Formula & Space group & System & Method & Remark & Result \\
\hline
organosilicate glass (SiCOH) with two methyl groups to three Si (modelled as Si27C18O45H54) & - & reaction Si-CH3 + H2 → Si-H + CH4 of one molecule with one Si-CH3 bond, at one 1.84 Å bond picked as typical, with the attacked Si bonded to 3 O and 1 C, and the leaving C to 3 H and 1 Si at angles of 110°, 110° and 111° to the bond & r²SCAN+rVV10 & not checked against measurements; the glass is a bond-switching model & energy of the molecule beside the bond before it reacts (relative to the free gas and the empty glass) -0.11 eV \\
IrO2 & P42/mnm & - & rev-vdW-DF2 & not checked against measurements & harmonic free energy of formation at 200 °C (from solid Ir and O2 gas at 1 bar) -0.603 eV/atom; harmonic free energy of formation at 300 °C (from solid Ir and O2 gas at 1 bar) -0.537 eV/atom; harmonic free energy of formation at 400 °C (from solid Ir and O2 gas at 1 bar) -0.472 eV/atom \\
amorphous Ta2O5 with 4.7 OH per square nanometre, following O-H* + MoF6 → O-MoF5* + HF & - & reaction MoF5* + H2 → MoHF4* + HF, 1.27 nm² periodic slab model & r²SCAN+rVV10 & one patch of a glass that a learned potential made; the precursor's own reaction is doubtful; the slab has a lower form & length of the new Mo-H bond in the product 1.66 Å \\
α-cristobalite SiO2(101) with 4.9 single silanols per nm² & - & band of the antisymmetric Hf-Cl stretch of Cl bonded to Hf (mixed with the torsion of OH bonded to Si; one mode per cell) at the reacting site before the step O-HfCl3* + N2H4 → O-HfCl2(NHNH2)* + HCl (earlier: HfCl4 binds at O-H and loses Cl as HCl), 1.6 nm² cell & r²SCAN+rVV10 & - & mean length of the stretching bonds 2.369 Å; Cartesian force constant between the bond's two atoms (along the bond) 11.9 eV/Å² \\
Si(100)-2×1 with the dangling bond of every dimer atom saturated by one F & - & etch step (*Si)2(*SiF)SiF + H2O(g) → (*Si)2(*SiF)Si(OH) + HF(g) (H2O replacing F), lateral cell size: 1.18 nm² & rev-vdW-DF2//r²SCAN+rVV10 & not checked against measurements & adsorption energy before reaction (negative if bound) -0.55 eV; reaction energy (from the separated reactants to the separated products) 0.26 eV; reaction energy (from the separated reactants to the adsorbed products, before desorption) -0.24 eV; desorption energy of the gaseous product 0.50 eV \\
the gas-phase reaction AlH3(OH2) → AlH3 + H2O & - & - & a collision-limit estimate on ωB97M(2)//PBE0-D3(BJ) & not checked against measurements & log10 of an upper bound on the high-pressure rate constant in s⁻¹ (200 °C) 7.7; log10 of an upper bound on the high-pressure rate constant in s⁻¹ (300 °C) 9.1; log10 of an upper bound on the high-pressure rate constant in s⁻¹ (400 °C) 10.1 \\
a-InGaZnO (In:Ga:Zn = 3:1:2) & - & O atom (bonded to 3 In and 1 Zn; 2.93 Å from the defect) at an O vacancy holding one H (charge -1; as H on metal; the missing O was bonded to 2 In and 2 Zn; nearest metals In at 1.3 Å, In at 1.7 Å, In at 2.8 Å, Zn at 3.8 Å and Ga at 3.8 Å) & DFT-r2SCAN & such values missed their lab check; a learned potential made the glass; metals trap two of the electrons, and in HSE06 such forms are almost never as stable as charge +1 & quadrupole coupling C_Q of ¹⁷O 1.00 MHz; field-gradient asymmetry η 0.66 \\
a single Cu adatom on Ge(100)-(2×1), with one H on each dimer atom & - & - & HSE06//r²SCAN+rVV10 & the same calculation in r2SCAN+rVV10 missed its lab check on barriers; the adatom is metastable, as it's lower once it enters or rearranges the surface & hopping diffusion barrier in the easiest direction 0.074 eV; hopping diffusion barrier in the second easiest direction 0.216 eV \\
amorphous Al2O3 with 7.2 OH groups/nm² & - & C atom (bonded to 3 H and Si; one of 3 alike) of intact adsorbed SiMe3(OMe), surface coverage 0.90 nm⁻² & r²SCAN on r²SCAN+rVV10 geometries & one small patch, and a learned potential made the glass; the surface is metastable, as it has a lower form & Bader charge of C (ground state) -0.73 e; Bader charge of C (with the core hole, counting its charge) -1.42 e; adsorbate's gain of Bader electrons with the core hole (which overstates the charge transfer) 0.07; range of the initial-state C 1s shifts over the like atoms (highest less lowest) 0.31 eV \\
interstitial Cu atom in organosilicate glass (SiCOH) with 25% CH2 bridges & - & in charge state +1, mean value across supercells & DFT-r2SCAN & the glass is a bond-switching model & Bader charge of Cu (at the start of migration) 0.72 e; net spin moment (at the start of migration) 0 μB; distance from Cu to its nearest atom (at the start of migration) 1.90 Å; strain energy of the glass (at the start of migration) 0.55 eV \\
reaction 39 NiSi(s) + Ni(iPr-dad)2(g) → 20 Ni2Si(s) + Si3N4(s) + 16 SiC(s) + 16 H2(g) & - & iPr-dad: 1,4-diisopropyl-1,4-diazabutadiene & RPBE//rev-vdW-DF2 & this method missed its lab check, putting depositions too far uphill & electronic reaction energy -2.16 eV; reaction free energy with each gas at 1 bar (200 °C) -13.39 eV; reaction free energy with each gas at 1 bar (300 °C) -15.03 eV; reaction free energy with each gas at 1 bar (400 °C) -16.65 eV \\
RhAl (rhodium aluminide) & #221 & O interstitial migration & PBEsol + harmonic transition-state theory on rescaled r²SCAN geometries and vibrations & not checked against measurements; most of the impurity would be trapped at vacancies, so a measured diffusivity would be lower & log10 of the diffusivity in m²/s (100 °C) -8.7; log10 of the diffusivity in m²/s (400 °C) -7.8; log10 of the diffusivity in m²/s (800 °C) -7.3; activation energy of diffusion (Arrhenius slope at 400 °C) 0.16 eV; log10 of the diffusion prefactor D0 in m²/s (400 °C) -6.6 \\
SiH3OC(CH3)(CHC(CH3)(O))(a) → SiH2OC(CH3)(CHC(CH3)(O))(a) + H(a) on cobalt(0001) & - & - & optB88-vdW//rev-vdW-DF2 & the same calculation in rev-vdW-DF2 missed its lab check; the path may rise further; it probably has a faster way to split; only an estimate, as no saddle converged; further bonds break past the saddle & energy of the transition state relative to the gas-phase reactant -0.74 eV \\
the (30-31)[1-210] symmetric tilt grain boundary in hcp Zr & - & - & DFT-r2SCAN & r2SCAN puts another bulk phase lower; a lower structure may exist; may depend on the cell's size & radius of the largest interstitial hole, to the nearest nucleus 2.28 Å \\
saddle point of the gas-phase HF + c-(OSiH2OSiH2) → HOSiH2OSiH2F reaction & - & singlet path; second reactant: a molecular model of a siloxane ring of two Si; surface modeled: silica & ωB97X-D3(BJ) & - & Si-F distance (forming bond) 1.92 Å; Si-F Mayer bond order (forming bond) 0.57 \\
NiAl (nickel monoaluminide) & #221 & free-standing 1.21 nm thick (110) film, 6 layers of atoms, upper face decorated with ordered chlorine adatoms (8.6 nm⁻²), J ∥ [1-10], T = 300 K & PBEsol on rescaled r²SCAN geometries & not checked against measurements; the adsorbed atoms are so close that they probably repel and overlap & ballistic conductance per width (Fermi level shifted by -0.2 eV) 9.88 G₀/nm; ballistic conductance per width (Fermi level shifted by -0.1 eV) 9.66 G₀/nm; ballistic conductance per width (Fermi level shifted by +0.1 eV) 11.5 G₀/nm; ballistic conductance per width (Fermi level shifted by +0.2 eV) 11.2 G₀/nm \\
e + PtO(OH)2 → O + Pt(OH)2+ + 2e (dissociative ionization, gas phase) & - & - & B2GP-PLYP-D3(BJ)//ωB97X-D3(BJ) & not checked against measurements; a ground state's spin is unsure & thermochemical threshold energy at 0 K 12.95 eV \\
HfO2 & Pca21 & interstitial O next to interstitial O, in its lowest form at each charge & DFT-HSE06 & not checked against measurements & change in formation energy at a hydrostatic volume change of -1.5% (charge 0) 270 meV; change in formation energy at a hydrostatic volume change of +1.5% (charge 0) -266 meV; change in formation energy at -2% biaxial strain in the (001) plane (charge 0) 244 meV; change in formation energy at +2% biaxial strain in the (001) plane (charge 0) -216 meV; change in formation energy at -1% strain under uniaxial stress along [100] (charge 0) 67 meV; change in formation energy at +1% strain under uniaxial stress along [100] (charge 0) -65 meV \\
gas-phase ion-pair formation e⁻ + MoCp2(OH)2 → MoCp2(OH)⁺ + OH⁻ + e⁻ & - & - & ωB97M-V//ωB97X-D3(BJ) & not checked against measurements & thermochemical threshold energy at 0 K 6.79 eV \\
TiAl (titanium aluminide) & #123 & N trapped at a vacancy of Al, vacancy creation plus N insertion beside 1 Al and 4 Ti, NH3 dissociating to supply N and give off H2, removed Al at the pure element's chemical potential & DFT-r2SCAN & not checked against measurements; run without spin, though r2SCAN would give the crystal moments & solution energy (without zero-point energy) 0.96 eV; solution energy (with zero-point energy) 0.54 eV \\
a-InGaZnO (In:Ga:Zn = 2:2:1) & - & Zn atom (bonded to 4 O at 1.88 to 2.06 Å), sample 7, generated by quenching, no defect introduced & HSE06 on r²SCAN geometries & such values missed their lab check; a learned potential made the glass & quadrupole coupling C_Q of ⁶⁷Zn 24.4 MHz \\
a-MoO3 with 4.1 OH/nm² (Mo native oxide model) & - & reaction butanal → C4H7O* + H* (by C-H scission), 1.46 nm² periodic slab model & rev-vdW-DF2//r²SCAN+rVV10 & not checked against measurements; one patch of a glass that a learned potential made & reaction energy (from the separated reactants to the adsorbed products) -0.32 eV \\
Rh(acac)(cod) adsorbed on Rh(111) precovered with 10.2 Si per nm² & - & 1.57 nm² cell, acac: acetylacetonate, cod: 1,5-cyclooctadiene & rev-vdW-DF2 & a bond is so stretched that an adsorbate may be little more than its pieces; an adsorbed state may be short-lived & shortest bond from adsorbate Rh to surface Si 2.30 Å; shortest bond from adsorbate O to surface Si 1.72 Å; shortest bond from adsorbate C to surface Si 2.00 Å; longest C-C bond length within the adsorbate 1.55 Å; longest C-O bond length within the adsorbate 1.46 Å; longest Rh-C bond length within the adsorbate 2.31 Å \\
TiSi (titanium monosilicide) & #62 & B interstitial migration & DFT-r2SCAN & not checked against measurements & migration barrier for diffusion along [010] (without zero-point energy) 1.73 eV; migration barrier for diffusion along [010] (with zero-point energy) 1.72 eV \\
Si dangling bond (three Si back bonds) near the interface of HfO2/SiO2/Si(001) & - & 0.6 Å into the Si from interface 4, the lower (001) face of Si against SiO2, total charge 0, reaction: Si• + H2 → Si-H + H & LC-ωPBE & one path at one site in one model; the released atom ends up bonded, not free; an end point may not be fully relaxed; more than one step, with one saddle converged; the same calculation in HSE06 missed its lab check & forward barrier 1.06 eV \\
h-BN-like Al0.67Sc0.33N with 4.17% Gd substitution on the cation sublattice, layers constrained to be planar & - & fully relaxed Al30Sc16Gd2N48 supercell, one special quasi-random structure & DFT-r2SCAN & not checked against measurements & lattice constant a 3.462 Å; lattice constant c 4.354 Å \\
gas-phase ion-pair formation e⁻ + SiEtCl3 → SiCl3⁻ + C2H5⁺ + e⁻ & - & - & CCSD(T)//ωB97X-D3(BJ) & not checked against measurements & thermochemical threshold energy at 0 K 9.08 eV \\
amorphous Si3N4, surface groups: 4.3 NH2/nm² + 4.3 NH/nm² & - & dicarbonyl(cyclopentadienyl)(ethyl)ruthenium adsorbed on a full inhibitor layer of acetic acid (bound by AcOH + NH2* → C2H3O2* + NH3; 4.3 per nm²), less one molecule per cell,, 1.16 nm² periodic slab model & transition-state theory on HSE06-D3(BJ)//r²SCAN+rVV10 & not checked against measurements; one patch of a glass that a learned potential made; the slab has a lower form; with estimated vibrations & Arrhenius activation energy of molecular desorption (250 °C) 0.74 eV; log10 of the rate constant of molecular desorption in s⁻¹ (150 °C) 9.1; log10 of the rate constant of molecular desorption in s⁻¹ (250 °C) 10.8; log10 of the rate constant of molecular desorption in s⁻¹ (350 °C) 11.9 \\
Si dangling bond back-bonded to two N and one O near the Si2N2O/Si(001) interface & - & 3.4 Å into the amorphous Si2N2O from interface 2, total charge 0, reaction: Si-F + H2O → Si-OH + HF & DFT-HSE06 & one path at one site in one model; not checked against measurements & energy of the initial state relative to the neutral passivated site alone and H2O in the gas 0.54 eV; energy of the transition state relative to the neutral passivated site alone and H2O in the gas 2.07 eV \\
splitting of the silicon–hydrogen bond of Si(SiH3)(OH)2–H (a cluster mimicking silicon) by the F⁻ anion in water & - & 3 added explicit waters, c(etchant) = 1 mol/L, along the associative path & ωB97M-V/C-PCM//B3LYP-D4 & this method missed its lab check; the change with temperature is unreliable & log10 of the Eyring rate per bond in s⁻¹ (80 °C, 1 mol/L of etchant) 2.6 \\
iodine ad-atom on a free-standing single sheet of hexagonal BN & - & - & r²SCAN+rVV10 & - & most stable charge with Fermi level in mid gap -1 e \\
gaseous GaCl3(NHMe2) & - & name: trichloro(dimethylamine)gallium & ωB97M-V//ωB97X-D3(BJ) & - & change in the cation's energy on relaxing from the neutral's geometry (the cation is in loosely held pieces) -1.39 eV \\